Calculated properties

formula  symmetry  case  method  remark  result
GeSi4C  Cm  -  GFN1-xTB (tight binding)  -  electronic density of states near the Fermi level (within about 0.4 eV) 0.095 states/eV per atom
Cd2SSe  R-3m  -  PBE+rVV10L  -  electronic density of states near the Fermi level (within about 0.4 eV) 0.119 states/eV per atom
LaRu3SiGe  P63/mmc, hexagonal  -  optB88-vdW  -  electronic density of states near the Fermi level (within about 0.4 eV) 0.861 states/eV per atom
Mo  Im-3m  neutral Mo vacancy, 32-atom cell  PBEsol  -  electronic density of states near the Fermi level (within about 0.4 eV) 0.677 states/eV per atom
SrAuSi3  I4mm, tetragonal  Ag-on-Au substitution, 1 out of 5  TPSS  -  electronic density of states near the Fermi level (within about 0.4 eV) 0.284 states/eV per atom
Zr3C2  R-3c, rhombohedral  -  vdW-DF-C09  -  electronic density of states near the Fermi level (within about 0.4 eV) 0.624 states/eV per atom
CsAgF3  I4/mcm, tetragonal  K-on-Cs substitution, 1 out of 6  PBEsol  -  electronic density of states near the Fermi level (within about 0.4 eV) 0.247 states/eV per atom
delta′-Ti2N  -  P-on-N substitution, 1 out of 10  PBE  -  electronic density of states near the Fermi level (within about 0.4 eV) 0.536 states/eV per atom
W3Ag  Pm-3m, cubic  neutral H in an interstitial position, calculated in a cell of 32 atoms  PBEsol  -  electronic density of states near the Fermi level (within about 0.4 eV) 0.540 states/eV per atom
NbZrO4  P-4m2, tetragonal  neutral interstitial Zr, calculated in a cell of 24 atoms  PBEsol  doubtful  electronic density of states near the Fermi level (within about 0.4 eV) 0.421 states/eV per atom
CdHgTe2  P4/mmm, tetragonal  -  PBE  -  electronic density of states near the Fermi level (within about 0.4 eV) 0.409 states/eV per atom
TaGe2  P3212, trigonal  neutral H in an interstitial position, calculated in a cell of 27 atoms  r2SCAN  -  electronic density of states near the Fermi level (within about 0.4 eV) 0.287 states/eV per atom
cubic perovskite SrCrO3  Pm-3m, cubic  -  r2SCAN  doubtful  electronic density of states near the Fermi level (within about 0.4 eV) 0.566 states/eV per atom
HfZr3C2N2  Cm, monoclinic  -  PBE  -  electronic density of states near the Fermi level (within about 0.4 eV) 0.251 states/eV per atom
CSi3  R3m  As substituting for Si (next to 3 C), 1 in 21  PBE  doubtful  electronic density of states near the Fermi level (within about 0.4 eV) 0.144 states/eV per atom
FeSb3 skutterudite  -  Sn-on-Sb substitution, 1 out of 24  PBE  -  electronic density of states near the Fermi level (within about 0.4 eV) 0.731 states/eV per atom; degree of spin polarisation around E_F -58.31 %; net μ_spin per cell 6.616 μ_B; highest spin magnetic moment among all atomic sites 1.002 μ_B
HfTi3N4  R-3m, rhombohedral  Bi-on-Hf substitution, 1 out of 4  RPBE  -  electronic density of states near the Fermi level (within about 0.4 eV) 0.389 states/eV per atom
TaW3S7Se  P3m1  neutral S vacancy (site 2 of 7), 36-atom cell  PBE+D3(BJ)  -  electronic density of states near the Fermi level (within about 0.4 eV) 0.199 states/eV per atom
WC-type TaC  P-6m2  -  PBE  -  electronic density of states near the Fermi level (within about 0.4 eV) 0.720 states/eV per atom
NaPt3B  P6/mmm, hexagonal  Ga-on-Pt substitution, 1 out of 18  r2SCAN+D3(BJ)-ATM  -  electronic density of states near the Fermi level (within about 0.4 eV) 0.244 states/eV per atom
Th4Al7Zn  P2/m  far pair  r2SCAN+SOC  -  electronic density of states near the Fermi level (within about 0.4 eV) 0.729 states/eV per atom
PtPdSi  I-4m2, tetragonal  -  TPSS  -  electronic density of states near the Fermi level (within about 0.4 eV) 0.418 states/eV per atom
VWSi2C4  P3m1, trigonal  neutral vacant C site (next to 3 Si and 1 V), calculated in a cell of 32 atoms  PBE+rVV10L  -  electronic density of states near the Fermi level (within about 0.4 eV) 0.480 states/eV per atom
WHfS4  Imma, orthorhombic  -  RPBE  -  electronic density of states near the Fermi level (within about 0.4 eV) 0.439 states/eV per atom